Calculated properties

1. CoRhScSi2 (space group I-4m2), (100) surface plane, 5.8 Å thick film: optPBE-vdW near-Fermi-level density of states (DOS, window half-width ≈ 0.2 eV) 0.649 states/eV per atom
2. YGaGe (space group P3m1), (11-20) surface, 6.2 Å film: r2SCAN+D3(BJ)-ATM (remark: doubtful: the cell's symmetry or starting geometry may have kept it from a lower structure) near-Fermi-level density of states (DOS, window half-width ≈ 0.2 eV) 0.533 states/eV per atom
3. PdTa8 (space group I4/mmm), (100) surface plane, 19.3 Å thick film: r²SCAN near-Fermi-level density of states (DOS, window half-width ≈ 0.2 eV) 0.875 states/eV per atom
4. NiAgO2 (space group C2/m): PBEsol near-Fermi-level density of states (DOS, window half-width ≈ 0.2 eV) 0.369 states/eV per atom
5. Au4Y2Mg3 (space group P-3m1), (0001) surface plane, 9.5 Å thick film: r2SCAN+SOC near-Fermi-level density of states (DOS, window half-width ≈ 0.2 eV) 0.479 states/eV per atom
6. V2Ti2ZrN5 (space group I4/mmm), (110) surface plane, 6.4 Å thick film: r2SCAN+rVV10 near-Fermi-level density of states (DOS, window half-width ≈ 0.2 eV) 0.313 states/eV per atom, largest local magnetic moment (spin contribution) 1.523 μ_B
7. IrB3 (space group P-6m2), (11-20) surface plane, 7.3 Å thick film: HSE06 near-Fermi-level density of states (DOS, window half-width ≈ 0.2 eV) 0.245 states/eV per atom
8. GaAuCa2 (space group P4/mmm), (110) surface plane, 7.6 Å thick film: PBEsol near-Fermi-level density of states (DOS, window half-width ≈ 0.2 eV) 0.733 states/eV per atom